DFT results

compound; symmetry; case; method; remark; net spin magnetic moment per cell [μ_B]; maximum spin magnetic moment on a single atom [μ_B]
Mg2FeClBr5; P3m1; neutral Mg vacancy (next to 6 Br), 36-atom cell; hybrid DFT (HSE06); -; 16.2; 3.962
MgCd3S2Se2; P3m1; point defect Au(Mg), 1 in 4; vdW-DF-C09; doubtful: the moment doesn't fit the electron count, so bands are partly filled on this k-mesh; 0.550; 0.145